Calculated properties

La4Ni3Ir in Pmm2 was studied in r2SCAN, where its spectral width of the indefinite-permittivity range equals 0.00 eV and its ⟨ε2^inter⟩ (800–2500 nm) equals 27.